DFT results

Calculations on the reaction Ti(N(CH3)2)2Cl2* + Si* → Ti(N(CH3)2)2Cl* + SiCl* on Si/Ti-terminated Ti5Si3(0001) with harmonic transition-state theory on rev-vdW-DF2 (remark: this method missed its lab check on barriers; the program warned about an electronic state; the barrier may be far too high, as the path may not begin at the reactant's lowest pose; only an estimate, as no saddle converged) yield a log10 of the site-normalized forward rate constant in s⁻¹ at unit coverages, 200 °C of 3.4, a log10 of the site-normalized forward rate constant in s⁻¹ at unit coverages, 300 °C of 5.1, a log10 of the site-normalized forward rate constant in s⁻¹ at unit coverages, 400 °C of 6.3 and a log10 of the backward rate constant in site⁻¹ s⁻¹ at 300 °C and unit coverages of 4.5.
Calculations on the reactant complex of the gas-phase abstraction Rh(MeCp)(chd) + OH → Rh(cyclo[C(CH2)CHCHCHCH])(chd) + H2O (doublet; chd: 1,3-cyclohexadiene) with ωB97X-D3(BJ) yield a C–H separation for the bond that undergoes scission in the reaction of 1.10 Å, a MBO(C–H) for the bond broken during the reaction of 0.93, an O–H distance (bond formed in the reaction) of 2.27 Å and a Mayer bond order (MBO) of the O–H bond created during the reaction of 0.03.